1. Cs4EuMgTe4 (#23): PBE formation energy from the elements -1.2 eV per atom
2. C2ONBr (P-1): r²SCAN+rVV10 formation energy from the elements 0.1 eV per atom
3. MnS (#194): r2SCAN formation energy from the elements -0.9 eV per atom [measured: MnS (green, I, Fm-3m): formation enthalpy -48.8 kcal/mol]
4. LiFeF6 (R-3): PBE formation energy from the elements -2.1 eV per atom
5. Sc5Hf2C2N5 (#166), NM calculation: r2SCAN formation energy from the elements -1.8 eV per atom
6. CeNi4B (#191): r2SCAN formation energy from the elements -0.4 eV per atom
7. Li3GaP2 (Cmce): r²SCANh formation energy from the elements -0.8 eV per atom
8. YAuTe2 (#164): r²SCAN+rVV10 formation energy from the elements -0.9 eV per atom